Calculations on an orthorhombic PtTe5(100) slab [Cmmm] (film 8.2 angstroms in thickness) with MS-B86bl (remark: doubtful: it includes the strain energy of another functional's geometry) yield a surface energy of 0.52 J/m2. Calculations on substitutional Hg on the In site (HgIn) in Bi2Te3-type In2Te3 [R-3m] (1 of 14 replaced) with rVV10 yield a density of states within about 0.4 eV of the Fermi level of 0.442 states/eV per atom. Calculations on an orthorhombic GaSc3O(110) slab [Cmcm] (film 6.4 angstroms in thickness) with PBEsol yield a density of states within about 0.2 eV of the Fermi level of 1.135 states/eV per atom. With LDA, we obtain for a neutral B vacancy (VB) in hexagonal ZnMg2BN3 [P63/mmc] (simulation box of 42 atoms) a net spin moment of the cell of 1 μB and a largest spin moment on one atom of 0.278 μB. Calculations on substitutional Mn on the Fe site (MnFe) (site 3 of 4) in tetragonal Pt2CoFe9 [P4/mmm] (1 of 18 replaced) with PBEsol yield a lattice constant a of 4.025 Å, a lattice constant c of 8.951 Å, a mean distance from the doped site to its 14 nearest neighbours of 2.721 Å and a change in volume per atom of 0.349 %. With r2SCAN, we obtain for a neutral H interstitial defect (H_i) in triclinic Al11FeLa [P-1] (26-atom supercell, referenced to the pure elements) a formation energy of 0.24 eV. With PBEsol, we obtain for triclinic Os2W3Cr3S8 [P1] a volume of 14.5 Å³/atom. Calculations on a cubic FeRuTaSc(110) slab [F-43m] (film 6.6 angstroms in thickness) with LDA (remark: doubtful: it includes the strain energy of another functional's geometry) yield a surface energy of 2.67 J/m2. With HSEsol, we obtain for a neutral In vacancy (VIn) in trigonal In3AgY3Ge2 [P31m] (simulation box of 27 atoms) a density of states within about 0.4 eV of the Fermi level of 0.405 states/eV per atom. With r2SCAN, we obtain for the (110) surface of Ti3Ni5 [P4/mmm] (6.5 Å film) a mean distance to the nearest neighbour of 2.419 Å, a distance between the film's outermost nuclei of 4.400 Å and a shortest distance between two atoms of 2.342 Å. Calculations on orthorhombic CuCa4Se5 [Immm] with PBEsol yield a theoretical band gap of 0.00 eV. With HSE06, we obtain for a tetragonal In4La5Sr(110) slab [P4/mmm] (film 5.5 angstroms in thickness) a work function of 3.01 eV.